B2GP-PLYP-D3(BJ)//ωB97X-D3(BJ) run on gas-phase dissociative electron attachment e⁻ + Zn(iBu) → Zn + iBu⁻ (remark: not checked against measurements) finished: thermochemical threshold at 0 K = 0.54 eV
PBE0-D3(BJ)//ωB97X-D3(BJ) run on gas-phase dissociative ionization e⁻ + SiCl(OMe)3 → SiCl(OMe)2⁺ + OCH3 + 2 e⁻ (remark: not checked against measurements) finished: thermochemical threshold at 0 K = 11.70 eV